Simulation summary

At the GAM level, a substitutional Na impurity at the Hf site (Na_Hf) in Al3Ti2Hf2 (space group Cmmm) (on 1 of 8 sublattice sites) (remark: doubtful: it includes the strain energy of another functional's geometry) shows a ΔE_sub of 4.03 eV.
At the DFT-HSE06 level, a substitutional Ga impurity at the Al site (Ga_Al) (6-fold site) in Al7Ti6 (space group R-3m) (on 1 of 28 sublattice sites) (remark: doubtful: it includes the strain energy of another functional's geometry) shows a ΔE_sub of -0.03 eV.
At the SevenNet-l3i5 (machine-learned potential) level, a substitutional H impurity at the N site (H_N) in Pd2Ca4N (space group I4/mmm) (on 1 of 5 sublattice sites) shows a ΔE_sub of 0.55 eV.
At the DFT-PBEsol level, a substitutional Pd impurity at the Cd site (Pd_Cd) in hawleyite (CdS) (on 1 of 16 sublattice sites) shows a ΔE_sub of 2.38 eV.
According to r²SCAN+D3(BJ)-ATM, a substitutional Pt impurity at the B site (Pt_B) in wurtzite BP (on 1 of 36 sublattice sites) (remark: doubtful) has a ΔE_sub of 3.37 eV.
According to r²SCAN+SOC, Sn substituting for Sb (site 2 of 4) in In4AlAsSb4 (space group Imm2) (1 in 12) (remark: doubtful: it includes the strain energy of another functional's geometry) has a ΔE_sub of 0.98 eV.
At the PET-OMAD-S (machine-learned potential) level, a substitutional Sn impurity at the In site (Sn_In) (next to 2 As and 2 P) in Ga4In2P3As3 (space group P1) (on 1 of 4 sublattice sites) shows a ΔE_sub of 0.33 eV.
At the DFT-PBEsol level, a substitutional Ge impurity at the Ti site (Ge_Ti) in NiAs-type TiSe (on 1 of 18 sublattice sites) shows a ΔE_sub of 3.37 eV.
According to DFT (LDA), a substitutional Ga impurity at the B site (Ga_B) in Mn2LaBSi2 (space group P4/mmm) (on 1 of 4 sublattice sites) (remark: doubtful: it includes the strain energy of another functional's geometry) has a ΔE_sub of 5.00 eV.
At the r²SCAN+D3(BJ)-ATM level, a substitutional Ta impurity at the vanadium site (Ta_V) in VMgO3 (space group Cmcm) (on 1 of 6 sublattice sites) shows a ΔE_sub of 0.30 eV.
According to DFT-HSE06, a substitutional Te impurity at the S site (Te_S) (site 2 of 2) in Cd5OS4 (space group I-4m2) (on 1 of 12 sublattice sites) has a ΔE_sub of 0.79 eV.
According to OFR2, a substitutional Pb impurity at the Al site (Pb_Al) in MoSi2-type AlAu2 (space group I4/mmm) (on 1 of 9 sublattice sites) (remark: doubtful: it includes the strain energy of another functional's geometry) has a ΔE_sub of 2.05 eV.
According to DFT (LDA), a substitutional As impurity at the Sb site (As_Sb) (next to 4 Ga) in GaInPSb (space group P-4m2) (on 1 of 8 sublattice sites) (remark: doubtful: it includes the strain energy of another functional's geometry) has a ΔE_sub of -0.42 eV.
According to DFT-PBEsol, a substitutional Mn impurity at the Ru site (Mn_Ru) in RuMoHf2 (space group P4/mmm) (on 1 of 8 sublattice sites) has a ΔE_sub of 1.36 eV.
At the DFT (LDA) level, a substitutional In impurity at the Zn site (In_Zn) (site 2 of 2) in ZnRh3 (space group R-3m) (on 1 of 9 sublattice sites) (remark: doubtful: it includes the strain energy of another functional's geometry) shows a ΔE_sub of 0.38 eV.
At the DFT-r2SCAN level, Al substituting for Co (6-fold site) in Ti4Co7Ge6 (space group Im-3m) (1 in 14) shows a ΔE_sub of 2.57 eV.